Relaxed structures from a DFT study of Ge on In's site at the P core of the 90° Shockley partial in InP (F-43m)

They can include metastable forms and reference structures, such as a clean host or a free molecule. Learned potentials proposed many of the starting structures, and made any amorphous part.

The defect in the dipole's cell (GeIn287P288, charge -1), relaxed in r2SCAN:
576
Lattice="20.4103 -20.5032 0.021 22.9027 20.5032 -0.0398 0 0 16.707" pbc="T T T"
P 11.409 -10.688 0.01
P 25.867 -10.656 0.006
In 21.089 -9.826 0.007
In 28.272 -9.831 0.005
P 21.133 -7.267 0.012
P 28.29 -7.279 0.026
In 8.949 -6.373 0.008
In 23.54 -6.404 0.017
In 30.676 -6.428 0.003
P 23.7 -3.85 0.007
P 8.85 -3.817 0.009
P 16.482 -3.846 -0.001
In 18.929 -2.99 0.009
In 26.101 -2.955 0.02
P 19.347 -0.456 0.003
P 26.38 -0.423 0.04
In 8.184 0.403 0.032
In 21.751 0.438 -0.007
P 29.34 2.877 -0.005
P 22.067 2.985 0.006
P 14.997 3.109 -0.01
In 24.49 3.85 0.006
In 17.375 3.898 0.007
P 31.868 6.307 0.018
P 17.439 6.442 0.01
P 24.599 6.409 0.001
In 27.025 7.247 0.001
In 19.833 7.277 0.002
P 12.643 9.799 -0.008
P 19.841 9.828 -0.001
P 27.054 9.812 -0.011
In 15.039 10.633 0.028
In 22.237 10.688 -0.014
In 29.473 10.671 -0.006
P 22.182 13.246 -0.03
P 29.44 13.237 -0.026
In 17.391 14.025 -0.017
P 3.538 -0.445 0.056
In 31.825 3.704 0.074
P 15.002 13.18 0.069
In 33.131 -3.024 0.171
In 14.537 0.596 0.204
P 33.907 -0.572 0.771
In 12.049 0.596 1.469
P 35.963 -0.629 1.682
P 12.752 -3.722 1.93
In 12.67 -6.302 2.027
In 36.462 -3.139 2.049
In 40.891 0.449 2.024
P 11.421 3.041 2.019
In 35.529 3.714 2.048
In 6.753 3.895 2.031
In 9.064 7.281 2.037
P 20.844 16.632 2.038
In 23.23 17.501 2.036
P 22.873 20.051 2.036
P 17.632 -17.508 2.069
In 20.039 -16.648 2.083
P 19.914 -14.094 2.087
P 27.081 -14.061 2.07
In 15.022 -13.273 2.085
In 22.319 -13.243 2.091
P 15.032 -10.692 2.087
P 22.284 -10.686 2.093
P 29.446 -10.68 2.089
In 31.85 -9.878 2.087
In 10.211 -9.774 2.103
In 17.459 -9.829 2.093
In 24.682 -9.823 2.099
P 17.512 -7.262 2.103
P 24.715 -7.27 2.103
P 31.825 -7.335 2.084
P 10.229 -7.185 2.095
In 19.938 -6.409 2.103
In 27.113 -6.423 2.109
P 20.096 -3.851 2.111
P 27.213 -3.87 2.105
P 5.222 -3.821 2.094
In 22.523 -2.977 2.101
In 29.597 -3.013 2.082
In 7.646 -2.918 2.135
In 15.279 -2.93 2.067
P 29.964 -0.485 2.055
P 15.895 -0.441 2.126
P 22.839 -0.431 2.124
In 4.786 0.427 2.122
In 18.268 0.422 2.122
In 25.244 0.465 2.117
P 4.391 2.974 2.064
P 18.503 2.978 2.096
P 25.683 2.996 2.104
In 20.898 3.847 2.102
In 28.156 3.798 2.086
In 13.783 3.944 2.056
P 35.499 6.313 2.051
P 21.004 6.405 2.093
P 28.236 6.373 2.089
P 13.836 6.48 2.09
In 30.673 7.216 2.107
In 16.244 7.262 2.099
In 23.406 7.272 2.09
P 16.242 9.807 2.11
P 23.436 9.833 2.079
P 30.704 9.804 2.082
In 18.635 10.657 2.09
In 25.849 10.687 2.076
P 18.587 13.207 2.079
P 25.812 13.251 2.06
In 20.972 14.078 2.063
In 28.228 14.121 2.064
In 34.211 -6.518 2.191
P 33.019 2.867 2.218
P 34.093 -3.98 2.308
P 7.24 -0.379 2.251
In 32.31 0.393 2.551
P 12.314 -0.42 3.859
In 37.104 0.427 3.903
P 39.586 -0.437 4.016
P 13.858 -7.186 4.15
P 37.678 -3.903 4.147
In 11.644 -2.887 4.09
In 1.153 0.431 4.142
In 28.82 0.41 4.118
P 14.917 2.977 4.132
P 36.852 2.969 4.109
P 7.872 3.105 4.143
In 39.289 3.836 4.106
In 10.263 3.941 4.118
P 10.254 6.483 4.128
In 34.302 7.23 4.147
P 29.509 13.308 4.147
In 24.579 14.082 4.149
P 24.441 16.638 4.13
In 19.62 17.522 4.097
P 21.232 -17.522 4.169
In 23.63 -16.663 4.178
P 16.275 -14.106 4.166
P 23.507 -14.109 4.179
In 25.901 -13.253 4.177
In 18.695 -13.249 4.172
P 11.418 -10.684 4.184
P 18.675 -10.689 4.177
P 25.852 -10.702 4.184
In 28.247 -9.872 4.182
In 13.83 -9.772 4.166
In 21.088 -9.833 4.181
P 21.138 -7.275 4.185
P 28.244 -7.333 4.193
In 30.654 -6.584 4.195
In 16.308 -6.368 4.188
In 23.543 -6.404 4.19
In 9.03 -6.242 4.186
P 30.619 -4.066 4.156
P 16.429 -3.805 4.2
P 23.686 -3.85 4.192
P 9.066 -3.635 4.194
In 3.941 -2.997 4.175
In 18.898 -2.972 4.198
In 26.089 -2.979 4.196
P 3.552 -0.453 4.169
P 26.42 -0.435 4.187
In 14.709 0.402 4.204
In 21.73 0.439 4.242
P 29.347 2.937 4.207
P 22.075 2.986 4.193
In 17.309 3.827 4.177
In 24.494 3.865 4.191
P 31.874 6.342 4.223
P 17.406 6.386 4.186
P 24.61 6.425 4.181
In 19.804 7.243 4.181
In 12.648 7.302 4.174
In 27.037 7.269 4.172
P 12.63 9.844 4.177
P 19.827 9.799 4.175
P 27.08 9.841 4.162
In 15.043 10.622 4.2
In 22.224 10.669 4.169
In 29.502 10.725 4.159
P 15.015 13.161 4.231
P 22.175 13.227 4.152
In 17.386 14.047 4.163
P 19.314 -0.436 4.27
In 31.843 3.757 4.302
In 32.913 -3.122 4.429
In 8.361 0.587 4.381
P 32.248 -0.638 5.061
In 10.843 0.59 5.657
P 30.212 -0.626 6.003
P 36.179 -0.499 6.046
In 40.83 0.43 6.114
P 17.604 -17.52 6.237
In 36.501 -3.048 6.231
P 11.428 3.04 6.182
In 35.642 3.842 6.243
In 13.814 3.871 6.233
P 35.559 6.405 6.234
In 9.063 7.28 6.229
P 18.585 13.198 6.243
P 25.805 13.23 6.237
In 20.966 14.091 6.232
In 28.218 14.096 6.231
P 20.822 16.65 6.193
In 23.214 17.515 6.207
P 22.86 20.068 6.176
In 20.02 -16.664 6.253
P 19.903 -14.105 6.263
P 27.08 -14.066 6.28
In 22.311 -13.252 6.268
In 15.073 -13.223 6.256
P 15.054 -10.655 6.25
P 22.278 -10.693 6.272
P 29.447 -10.678 6.273
In 31.849 -9.866 6.299
In 10.216 -9.768 6.271
In 17.48 -9.814 6.264
In 24.676 -9.828 6.269
P 17.531 -7.254 6.262
P 24.709 -7.274 6.279
P 31.836 -7.326 6.311
P 10.231 -7.181 6.272
In 34.233 -6.531 6.342
In 19.956 -6.404 6.274
In 27.111 -6.442 6.284
In 12.671 -6.301 6.263
P 5.203 -3.853 6.254
P 27.202 -3.891 6.289
P 20.112 -3.85 6.275
P 12.742 -3.717 6.273
In 29.599 -3.114 6.264
In 22.537 -2.976 6.289
In 7.613 -2.926 6.26
In 15.25 -2.914 6.314
P 6.995 -0.437 6.315
P 22.942 -0.437 6.299
In 4.629 0.421 6.293
In 18.096 0.432 6.345
In 25.353 0.457 6.305
P 4.381 2.98 6.254
P 18.478 2.976 6.274
P 25.687 3.002 6.282
In 20.886 3.839 6.277
In 28.133 3.842 6.274
In 6.754 3.886 6.259
P 13.824 6.431 6.251
P 20.998 6.4 6.272
P 28.233 6.406 6.27
In 16.225 7.247 6.272
In 23.404 7.264 6.27
In 30.662 7.267 6.285
P 16.234 9.795 6.286
P 23.433 9.824 6.258
P 30.699 9.841 6.256
In 18.629 10.647 6.258
In 25.85 10.668 6.254
P 34.184 -3.993 6.417
P 15.639 -0.375 6.434
P 33.227 2.938 6.381
In 33.892 0.458 6.681
P 10.573 -0.437 8.033
In 37.386 0.404 8.102
P 39.768 -0.456 8.247
P 21.217 -17.524 8.346
P 16.285 -14.09 8.348
In 13.845 -9.798 8.347
P 13.898 -7.227 8.327
P 37.685 -3.936 8.312
In 3.961 -2.984 8.348
In 11.269 -2.906 8.262
P 26.652 -0.432 8.308
In 1.111 0.423 8.341
In 29.153 0.408 8.3
P 36.887 2.936 8.308
P 7.931 2.981 8.325
P 29.401 2.96 8.332
P 14.994 3.113 8.343
In 10.289 3.898 8.281
In 39.295 3.852 8.3
P 10.251 6.446 8.311
In 12.646 7.272 8.342
In 34.309 7.254 8.327
In 22.234 10.693 8.342
P 29.44 13.239 8.33
P 22.179 13.25 8.324
In 17.385 14.022 8.329
In 24.586 14.098 8.322
P 24.451 16.655 8.297
In 19.631 17.489 8.294
In 23.613 -16.66 8.357
P 23.51 -14.099 8.357
In 18.703 -13.237 8.354
In 25.893 -13.2 8.352
P 11.419 -10.664 8.364
P 18.679 -10.675 8.358
P 25.872 -10.651 8.359
In 21.093 -9.821 8.361
In 28.274 -9.812 8.357
P 21.144 -7.261 8.367
P 28.304 -7.26 8.372
In 8.95 -6.371 8.364
In 16.339 -6.393 8.356
In 23.554 -6.394 8.37
In 30.702 -6.414 8.396
P 30.769 -3.854 8.42
P 8.851 -3.815 8.365
P 16.496 -3.839 8.358
P 23.716 -3.835 8.378
In 18.946 -2.985 8.376
In 26.129 -2.956 8.383
P 19.365 -0.45 8.369
P 3.536 -0.445 8.412
In 8.184 0.404 8.389
In 21.776 0.436 8.374
P 22.076 2.986 8.368
In 31.872 3.793 8.415
In 17.37 3.907 8.362
In 24.499 3.855 8.376
P 17.435 6.45 8.363
P 24.603 6.412 8.363
P 31.884 6.371 8.363
In 27.032 7.239 8.374
In 19.828 7.285 8.357
P 12.63 9.819 8.366
P 19.837 9.835 8.352
P 27.057 9.806 8.351
In 15.037 10.62 8.378
In 29.474 10.675 8.354
P 15.001 13.162 8.414
In 33.188 -3.098 8.576
In 14.53 0.601 8.562
P 34.007 -0.639 9.047
In 12.044 0.599 9.826
P 36.031 -0.649 10.001
P 12.753 -3.72 10.284
P 17.624 -17.509 10.422
In 20.032 -16.649 10.436
P 19.915 -14.093 10.441
P 27.082 -14.056 10.425
In 15.039 -13.257 10.439
In 22.32 -13.239 10.445
P 15.045 -10.678 10.441
P 22.291 -10.681 10.447
P 29.444 -10.671 10.442
In 17.471 -9.818 10.449
P 10.232 -7.181 10.45
In 12.672 -6.299 10.382
P 5.22 -3.822 10.449
In 36.497 -3.158 10.418
In 15.28 -2.927 10.419
P 30.17 -0.461 10.439
In 25.434 0.43 10.419
In 40.855 0.445 10.368
P 4.391 2.976 10.419
P 11.418 3.043 10.374
P 18.502 2.985 10.448
P 25.725 2.981 10.447
In 35.555 3.744 10.393
In 6.753 3.899 10.386
In 13.78 3.947 10.409
P 35.522 6.338 10.401
P 21.002 6.412 10.446
P 13.835 6.482 10.442
In 9.063 7.289 10.392
In 23.406 7.276 10.448
P 23.435 9.836 10.434
P 30.707 9.808 10.439
In 18.631 10.662 10.443
In 25.85 10.687 10.433
P 18.58 13.213 10.43
P 25.811 13.25 10.415
In 20.966 14.085 10.415
In 28.227 14.12 10.421
P 20.833 16.639 10.386
In 23.221 17.506 10.385
P 22.848 20.054 10.384
In 10.214 -9.77 10.461
In 24.69 -9.813 10.451
In 31.839 -9.848 10.472
P 17.527 -7.251 10.459
P 24.733 -7.258 10.455
P 31.81 -7.3 10.505
In 34.223 -6.558 10.548
In 19.956 -6.399 10.459
In 27.131 -6.4 10.456
P 20.13 -3.84 10.475
P 27.274 -3.847 10.468
In 22.566 -2.966 10.476
In 29.667 -2.97 10.545
In 7.643 -2.918 10.49
P 15.895 -0.438 10.477
P 22.973 -0.426 10.451
In 4.783 0.428 10.479
In 18.267 0.428 10.474
P 33.062 2.953 10.527
In 28.203 3.76 10.485
In 20.897 3.855 10.454
P 28.257 6.346 10.452
In 30.683 7.22 10.476
In 16.242 7.266 10.454
P 16.24 9.811 10.467
P 7.237 -0.379 10.606
P 34.151 -4.039 10.692
In 32.612 0.45 10.842
P 12.312 -0.421 12.213
In 37.058 0.409 12.284
In 11.642 -2.887 12.443
P 39.563 -0.436 12.373
P 21.228 -17.52 12.523
In 23.627 -16.659 12.532
P 16.277 -14.11 12.521
P 23.509 -14.103 12.533
In 18.695 -13.249 12.528
In 25.903 -13.242 12.531
P 11.422 -10.685 12.539
P 18.682 -10.686 12.531
P 25.861 -10.688 12.538
In 28.257 -9.855 12.536
In 13.833 -9.77 12.52
In 21.096 -9.827 12.536
P 21.155 -7.267 12.541
P 28.256 -7.31 12.546
P 13.862 -7.184 12.503
In 16.312 -6.364 12.539
In 23.562 -6.393 12.543
In 9.028 -6.244 12.541
P 37.695 -3.907 12.525
P 9.064 -3.637 12.548
In 3.935 -2.995 12.527
In 18.903 -2.966 12.543
P 3.538 -0.451 12.521
P 26.541 -0.428 12.54
In 1.134 0.43 12.492
In 21.774 0.436 12.544
P 14.917 2.976 12.481
P 22.086 2.986 12.533
P 36.839 2.961 12.466
P 7.872 3.105 12.496
In 17.307 3.831 12.527
In 24.511 3.848 12.53
In 39.276 3.827 12.463
In 10.261 3.943 12.472
P 17.405 6.39 12.54
P 24.617 6.413 12.526
P 10.254 6.485 12.481
In 19.801 7.248 12.534
In 34.308 7.227 12.502
In 12.649 7.297 12.529
In 27.045 7.256 12.525
P 12.637 9.837 12.534
P 19.825 9.804 12.527
P 27.082 9.831 12.514
In 22.221 10.674 12.522
In 29.503 10.718 12.519
P 22.171 13.232 12.504
P 29.508 13.303 12.502
In 17.388 14.046 12.523
In 24.574 14.087 12.5
P 24.434 16.643 12.48
In 19.627 17.529 12.458
In 30.636 -6.469 12.609
P 16.434 -3.801 12.55
P 23.752 -3.841 12.565
In 26.166 -2.953 12.564
P 19.346 -0.433 12.6
In 29.038 0.287 12.626
In 14.707 0.402 12.554
P 29.399 2.87 12.597
P 31.887 6.327 12.578
In 15.049 10.62 12.566
P 15.02 13.156 12.604
In 33.029 -2.995 12.75
In 8.36 0.587 12.735
In 31.873 3.731 12.665
P 30.62 -3.915 12.752
P 32.561 -0.578 13.078
In 10.842 0.59 14.011
P 36.263 -0.492 14.497
In 40.808 0.425 14.475
P 11.428 3.039 14.534
P 22.847 20.07 14.531
P 17.597 -17.521 14.595
In 20.014 -16.664 14.607
P 19.905 -14.104 14.618
P 27.081 -14.064 14.632
In 15.067 -13.229 14.609
In 22.313 -13.247 14.621
P 15.052 -10.66 14.603
P 22.286 -10.685 14.626
P 29.45 -10.676 14.625
In 31.853 -9.867 14.646
In 10.214 -9.778 14.625
In 17.478 -9.816 14.616
In 24.685 -9.814 14.623
P 17.53 -7.256 14.613
P 24.726 -7.255 14.637
P 10.229 -7.188 14.625
In 19.955 -6.405 14.623
In 27.136 -6.433 14.642
In 12.669 -6.305 14.615
P 5.201 -3.853 14.605
P 20.11 -3.851 14.62
P 12.74 -3.72 14.624
In 22.533 -2.976 14.626
In 36.519 -3.039 14.611
In 7.611 -2.927 14.612
P 22.925 -0.439 14.626
In 4.626 0.422 14.642
In 25.336 0.449 14.604
P 4.381 2.98 14.606
P 18.479 2.975 14.62
P 25.692 2.993 14.627
In 20.888 3.835 14.617
In 28.151 3.815 14.631
In 35.625 3.826 14.607
In 6.754 3.888 14.612
In 13.817 3.862 14.585
P 13.83 6.42 14.6
P 20.999 6.397 14.618
P 28.237 6.385 14.622
P 35.557 6.393 14.591
In 16.227 7.246 14.63
In 30.668 7.239 14.642
In 9.065 7.28 14.582
In 23.406 7.258 14.613
P 16.239 9.794 14.65
P 23.433 9.82 14.606
P 30.701 9.82 14.612
In 18.633 10.648 14.616
In 25.847 10.669 14.6
P 18.589 13.198 14.603
P 25.802 13.231 14.585
In 20.967 14.094 14.588
In 28.217 14.096 14.583
P 20.825 16.653 14.555
In 23.215 17.519 14.564
P 31.849 -7.328 14.659
In 34.238 -6.5 14.706
P 27.347 -3.859 14.668
Ge 29.566 -3.017 14.684
In 15.246 -2.914 14.661
P 30.069 -0.766 14.724
P 6.993 -0.438 14.666
In 18.107 0.43 14.674
P 34.192 -3.965 14.775
P 15.646 -0.376 14.778
P 33.223 2.907 14.753
In 33.903 0.402 14.935
P 10.573 -0.438 16.385
In 37.407 0.418 16.54
P 30.691 -3.843 16.616
In 11.269 -2.907 16.614
P 39.785 -0.455 16.635
In 28.828 0.321 16.634
In 10.29 3.895 16.634
P 21.217 -17.525 16.697
In 23.613 -16.662 16.709
P 16.281 -14.09 16.703
P 23.509 -14.102 16.71
In 18.7 -13.239 16.708
In 25.891 -13.205 16.704
P 18.674 -10.678 16.71
In 13.834 -9.812 16.698
P 13.89 -7.239 16.679
In 16.33 -6.4 16.706
P 37.696 -3.935 16.686
In 3.963 -2.984 16.7
In 1.114 0.423 16.689
P 36.884 2.942 16.681
P 7.931 2.98 16.676
In 39.292 3.854 16.661
P 10.252 6.443 16.662
In 34.287 7.224 16.68
In 12.653 7.256 16.688
In 24.588 14.097 16.673
P 24.454 16.654 16.65
In 19.639 17.491 16.661
